Within r2SCAN with half a core hole, an O atom (neighbours Zn at 1.97 Å (which has 4 O), In at 2.07 Å (5 O), Zn at 2.07 Å (4 O), In at 2.20 Å (5 O)) in amorphous InGaZnO₄ quenched at 270 K/ps (defect-free, quenched sample 5, 1 eV broadening, energy scale calibrated to ZnO's measured peak) (remark: such values missed their lab check; a learned potential made the glass) is found to have an O K-edge XANES onset energy at σ = 0.25 Mb of 531.89 eV, an intensity-weighted mean energy of the O K-edge absorption (528–548 eV) of 538.61 eV, an O K-edge NEXAFS peak position (1st of 3) of 533.8 eV, an O K-edge XAS peak position (peak 2 of 3) of 536.9 eV and an O K-edge absorption peak energy (3rd of 3 peaks) of 543.4 eV.